Calculated properties

formula & space group & system & functional & remark & interaction energy of the pair (negative for attraction) [eV] \\
\hline
Ti₁₃Mo₁₃Si₂C₂₄ & R3 & near pair & DFT-PBEsol & doubtful: the reference from which the result counts may be unsound & -3.329 \\
W₈Ge₂GaSi₁₃ & Imm2 & dopants on mutually distant sites & DFT-HSE06 & doubtful: it includes the strain energy of another functional's geometry & 0.320 \\
Zr₂Pt₄S₆AsSe₅ & Cm & dopants on mutually distant sites & rVV10 & doubtful: the result may have an error that comes from the set-up or the analysis & 1.331 \\
Ta₇PbW₈ & Amm2 & dopant pair: middle & DFT-r2SCAN & doubtful & -0.072 \\
Rb4Ag2As2SeS7 & P1 & close pair & vdW-DF2 & doubtful: it includes the strain energy of another functional's geometry & 0.003 \\
Hf₄Zn₅GaAl₆ & Cm & dopants on mutually distant sites & SOGGA & doubtful: it includes the strain energy of another functional's geometry & 0.025 \\
Gd₂Nb₂PO₇ & P1 & near pair & DFT-HSE06 & doubtful: it includes the strain energy of another functional's geometry & -3.859 \\
Ba3Mn3Zn3Se8S & C2/m & close pair & DFT (LDA) & not the ground state; doubtful: it includes the strain energy of another functional's geometry & -0.005 \\
Ag₈PdZnAl₂ & I4mm & dopants on mutually distant sites & HISS & doubtful: it includes the strain energy of another functional's geometry & 0.168 \\
La₆Sc₃CoPt₅ & Pm & dopant pair: middle & r2SCAN+SOC & doubtful: it includes the strain energy of another functional's geometry & -0.039 \\
Y3MnAlPS6 & P1 & far pair & HSE12 & not the ground state; doubtful: it includes the strain energy of another functional's geometry & -0.122 \\
Hf10MoGe5 & C2/m & close pair & OFR2 & doubtful: it includes the strain energy of another functional's geometry & -0.531 \\
AgPd₁₁Cu₄B₂ & Pm & near pair & PET-MAD-S 1.6 (machine-learned potential) & doubtful: the cells may differ in a second way, such as a distortion that only some of them made, so their differences needn't come from the stated change & 0.052 \\
Cr9Li2Si16 & P1 & far pair & DFT-PBEsol & doubtful & 0.418 \\
GaSn7Si6Ge10 & P1 & far pair & DFT-HSE06 & doubtful: it includes the strain energy of another functional's geometry & 0.157 \\
Pd₇SeTe₈ & C2/m & dopant pair: middle & r2SCAN-L & doubtful: it includes the strain energy of another functional's geometry & -0.323 \\